Simulation summary

- 4H-SiC in P63mc, Sc on Si's site, 4H polytype, charge 0, spin 1/2, on the quasi-cubic site of Si, about Cs symmetry, nucleus: Si with 4 C at 1.86 to 1.89 Å, 4.5 Å from the atom with the most spin, mean of 2 alike: DD-PBE0 on HSE06 geometries spin density integrated over the atom's Voronoi cell 0.009 electrons
- monoclinic HfO2 in P21/c, Sn on Hf's site next to Sr on Hf's site, charge -1, spin 1/2, about C1 symmetry, nucleus: Hf with 7 O at 2.04 to 2.21 Å, 2.17 Å from the atom with the most spin: PBEsol on HSE06 geometries (remark: this charge is never the stable one) spin density integrated over the atom's Voronoi cell -0.005 electrons